DFT results

Ti4NbIn3 (116) surface (space group I4/mmm)
functional: r2SCAN
E_surf: 1.77 J/m2

La2GdO3 (space group P-3m1), compare: mixture
functional: BEEF-vdW
E_f (BEEF-vdW): -2.858 eV per atom
BEEF-vdW ensemble standard deviation of the formation energy: 0.282 eV per atom
spread in the energy relative to the mixture of competing phases: 63 meV per atom
share of ensemble functionals that energetically favor it over the mixture of competing phases: 22 %

Y17GaIr6O36 (space group P1)
functional: r2SCANh
total magnetic moment per atom: 0.00 μ_B/atom

LiSc3O4 (space group I4/mmm)
functional: r2SCAN+rVV10
G-modulus: 123 GPa
elastic modulus: 302 GPa

Tl9HoTe6 (space group I4/m), (001) surface
functional: r2SCAN+rVV10
remark: 4f levels left out
ionization potential: 4.52 eV

Li2Ag6Al (110) surface (space group P4_2/mnm)
functional: r2SCAN
E_surf: 0.97 J/m2

Ti2Cr3Si (10-12) surface (space group P6_3/mmc), non-spin-polarized
functional: r2SCAN
workfunction: 3.92 eV

Nd2Co3Al9 (space group Cmcm), H_i center
functional: r2SCAN
remark: 4f moments left out
single-atom hydrogen binding energy in the host: 0.45 eV
relaxation volume Ω_rel of an interstitial hydrogen atom: 0.8 Å3
M_tot(host cell + one H atom) − M_tot(host cell): 0.00 μB

Tb3Fe2Ni7 (space group R-3m)
functional: r2SCAN
formation enthalpy: -0.33 eV per atom

Ta2CN (space group P4/mmm)
functional: r2SCAN
elongation of the crystal's equilibrium form: 1.08
ECS flatness: 1
surface energy weighted by Wulff facet area fractions: 1.41 J/m2
E_f of a 5 nm nanoparticle: -0.703 eV per atom
sphericity of the equilibrium crystal shape: 0.81

TaNb4C4 (space group I4/m), dilute solid solution of arsenic
functional: r2SCAN
heat of solution of arsenic on the carbon sublattice: 2.43 eV
solution energy of As on the C site at saturation: 3.46 eV
As_C defect relaxation volume ΔV_rel: 13.1 Å3

copper zinc silicon selenide (Cu2ZnSiSe4) (space group Pmn2_1)
functional: an optimally tuned hybrid (PBE-based)
tuned short-range exact-exchange mixing parameter: 26.2 %
spread Ω of the Wannier function used in the optimal tuning: 4.00 Å²

Mg2Ag5Sn (space group P4/mmm)
functional: r2SCAN
calculated bandgap energy: 0.00 eV

NiCu2 (10-10) surface (space group P-3m1)
functional: r2SCAN
E_surf: 2.05 J/m2

Zr5Al3N (10-12) surface (space group P6_3/mcm)
functional: PBEsol
workfunction: 4.06 eV

Hf3Si (space group P42/n), interstitial S
functional: r2SCAN
single-atom sulfur binding energy in the host: 2.22 eV
relaxation volume Ω_rel of an interstitial sulfur atom: 13.0 Å3
M_tot(host cell + one S atom) − M_tot(host cell): 0.00 μB